Simulation summary

Q: What does PET-OMat-S (machine-learned potential) give for Sb substituting for Al in MnAl (P4/mmm) (1 in 16)?
A: The substitution energy is 1.37 eV.

Q: What does AM05 give for substitutional Hg on the Au site (Hg_{Au}) in Sr2Pt3AuSi4 (P-4m2) (substitution level 1/4) (remark: doubtful: it includes the strain energy of another functional's geometry)?
A: The substitution energy is 0.83 eV.

Task: estimate the PET-OMAD-S (machine-learned potential) result for substitutional As on the Se site (As_{Se}) (2-fold site) in a sheet of SbGaSe2Te (substitution level 1/8) (remark: doubtful: the cells may differ in a second way, such as a distortion that only some of them made, so their differences needn't come from the stated change).
Answer: substitution energy 1.06 eV

Q: What does PET-OMAD-S (machine-learned potential) give for Sr substituting for Hf in Hf3Zn3N (Fd-3m) (1 in 12)?
A: The substitution energy is 2.27 eV.

Task: estimate the MACE-MPA-0 (machine-learned potential) result for substitutional Cu on the Zn site (Cu_{Zn}) in ZnTa2N4 (I4_1/amd) (substitution level 1/4).
Answer: substitution energy 1.94 eV

Task: estimate the vdW-DF2 result for substitutional As on the Si site (As_{Si}) in Ag3SiTe4 (I-42m) (substitution level 1/5) (remark: doubtful: it includes the strain energy of another functional's geometry).
Answer: substitution energy 0.52 eV

Q: What does hybrid DFT (HSE06) give for substitutional Hf on the Sc site (Hf_{Sc}) in ScIrAu2 (P4/mmm) (substitution level 1/8)?
A: The substitution energy is 0.48 eV.

Task: estimate the PET-OMat-S (machine-learned potential) result for substitutional Ag on the Au site (Ag_{Au}) (5-fold site) in Sr2Au3Sn4Ge (C222) (substitution level 1/9).
Answer: substitution energy 0.58 eV

Q: What does hybrid DFT (HSE06) give for substitutional Sn on the In site (Sn_{In}) (11-fold site) in PdIn2 (C2/m) (substitution level 1/24)?
A: The substitution energy is 0.04 eV.

Task: estimate the DFT-PBEsol result for substitutional Cs on the Ra site (Cs_{Ra}) in Ra2YOsO6 (Fm-3m) (substitution level 1/8) (remark: not the ground state).
Answer: substitution energy 2.59 eV

Task: estimate the DFT (LDA) result for substitutional Cu on the Zn site (Cu_{Zn}) (site 1 of 2) in CdZn2Se3 (P3m1) (substitution level 1/8) (remark: doubtful: it includes the strain energy of another functional's geometry).
Answer: substitution energy 1.51 eV

Task: estimate the hybrid DFT (HSE06) result for Sb substituting for Te (next to 3 Ba, 2 Ca and 1 Sr) in Ba2SrCaTe4 (P2/m) (1 in 16) (remark: doubtful: it includes the strain energy of another functional's geometry).
Answer: substitution energy 2.61 eV

Q: What does DFT (r2SCAN) give for substitutional N on the C site (N_{C}) in Si4CGe3 (Pmm2) (substitution level 1/4)?
A: The substitution energy is -1.21 eV.

Task: estimate the SOGGA result for substitutional Ta on the Nb site (Ta_{Nb}) (4-fold site) in Nb3S (C2) (substitution level 1/24) (remark: doubtful: it includes the strain energy of another functional's geometry).
Answer: substitution energy 0.32 eV

Q: What does DFT (r2SCAN) give for Bi substituting for Hg in Cd3HgS3Se (R3m) (1 in 4) (remark: doubtful: two programs disagree under PBEsol)?
A: The substitution energy is 1.10 eV.

Q: What does hybrid DFT (HSE06) give for W substituting for Sn in chalcopyrite CdSnP2 (I-42d) (1 in 8)?
A: The substitution energy is 1.79 eV.